Simulation summary

* chromous sulfide [#194], in the CrSe lattice: PBEsol lowest Γ-point phonon frequency excluding acoustic modes (imaginary reported as negative) 108.1 cm^-1
* Hf2Pt2ZnHg [#12], under biaxial strain of +1.6% in the (001) plane, other dimensions fixed: SevenNet-l3i5 (machine-learned potential) (remark: without LO-TO splitting) highest-frequency Γ mode without LO–TO splitting 201 cm^-1
* Mg2Sc2Pt4B [I4/mmm]: HSE06 volume per atom 16 Å³ per atom
* diamond (carbon), shear strain of +2.25% between the [001] and [110] directions: GFN1-xTB (tight binding) (remark: without LO-TO splitting) highest-frequency Γ mode without LO–TO splitting 1342 cm^-1 [measured: unstrained C (diamond, Fd-3m): highest zone-centre phonon 1332 cm⁻¹ (single crystal, T2g, Raman)]
* ZrTa3Si4Te4 [#107]: rVV10 (remark: without LO-TO splitting) highest-frequency Γ mode without LO–TO splitting 399 cm^-1
* MnCo5As [P4/mmm]: PBEsol (remark: doubtful) incompressibility 216 GPa
* NaLi2Sb [Amm2]: r2SCAN volume per atom 30 Å³ per atom
* SrMg3S4 [P4/mmm]: PBEsol heat of formation -1.6 eV/atom
* CoNiCu10 [#12]: PBEsol density of states within about 0.4 eV of the Fermi energy 0.630 states/eV per atom, spin polarisation near the Fermi level -33.79 %, GH 66.60 GPa, E_Hill 177.6 GPa, highest zone-center phonon frequency of the computed cell 276.4 cm^-1, maximum site-projected spin moment 1.270 μB
* α-aluminium trifluoride [#167]: PBEsol C44 74.06 GPa, ν_VRH -0.012, aggregate compressional wave velocity VP 6.255 km s⁻¹, transverse wave speed cT in a polycrystalline solid 4.448 km s⁻¹, θD^el 644.2 K
* δ-Al3Ni2, shear strain of +2.25% between the [0001] and [11-20] directions: GAM density of states within about 0.2 eV of the Fermi energy 0.295 states/eV per atom, strain-induced change in total energy 1.928 meV atom⁻¹, shear stress 2.034 GPa
* In5Al2Sb7 [#119]: PET-OMat-S (machine-learned potential) (remark: without LO-TO splitting) highest-frequency Γ mode without LO–TO splitting 295 cm^-1